Calculated properties

At the RPBE//r²SCAN+rVV10 level, the reaction SiH2(NEt2)2 → SiH(NEt2)2* + H* (SiH2(NEt2)2 = bis(diethylamino)silane) on clean W(110) surface (1.13 nm² cell) (remark: r2SCAN+rVV10 missed its lab check on barriers; crowded by its periodic images) shows an activation barrier (from the adsorbed state) of 0.05 eV. At the DFT-HSE06 level, a near-interface H_i at the Al₀.₂₅Ga₀.₇₅N(0001)/Al₂O₃ interface (2.4 Å into the amorphous Al2O3 from interface 1, the Ga face, (0001), of Al0.25Ga0.75N against Al2O3, bonded to 1 O at charge +1, bonded to 3 Al at charge -1) (remark: one site in one model; shallow levels aren't counted; its depth differs with its charge) shows a stable charge with the Fermi level at the VBM of Al0.25Ga0.75N of 1 e and a stable charge with the Fermi level at the CBM of Al0.25Ga0.75N of -1 e.